Computed values

Calculations on 2-atom Al nucleus on a substrate-free MoS2 monolayer with one S vacancy for every 16 top S sites (lowest form found, unreacted with the surface) with HSE06+D3(BJ)//r2SCAN+rVV10 (remark: the same calculation in r2SCAN+rVV10 missed its lab check; the flat form isn't level) yield an E_bind per atom, free-atom reference (positive = stable) of 3.45 eV.
With HSE06+D3(BJ)//r2SCAN+rVV10, we obtain for Rh_6 on low-temperature (α) cristobalite SiO2(101), 4.9 F·nm⁻² (lowest form found, unreacted with the surface) (remark: the same calculation in r2SCAN+rVV10 missed its lab check) an E_bind per atom, free-atom reference (positive = stable) of 2.51 eV.